Calculated properties

crystal; case; method; remark; decadic logarithm of the forward rate coefficient in s⁻¹ at 200 °C; decadic logarithm of the forward rate coefficient in s⁻¹ at 300 °C; decadic logarithm of the forward rate coefficient in s⁻¹ at 400 °C; common logarithm of the rate constant of the back reaction in s⁻¹ per site, at 300 °C and unit coverages; reactive sticking coefficient at 300 °C (log10)
dissociation of SiH3OCH(CH2N(CH3)2)(CH3)* into dmap* and SiH3* on the Ni-terminated δ-Ni2Si(100) surface (axes b < a < c); dmap: 1-dimethylamino-2-propoxide; harmonic transition-state theory on RPBE//rev-vdW-DF2; it probably has a faster way to split; -5.9; -2.7; -0.4; -1.0; -9.5